Calculated properties

| Formula | Case | Functional | Remark | Defect level (+2/0) measured from the valence band edge of monoclinic HfO2 [eV] |
|---|---|---|---|---|
| an O vacancy near the interface of monoclinic HfO2(001) on amorphous SiO2 | 6.2 Å into the amorphous SiO2 from interface 2, at a site bonded to 2 Si | DFT-r2SCAN | one site in one model; includes a wider rearrangement of the stack; not converged with the cell's size; the same calculation in HSE06 missed its lab check | 1.93 |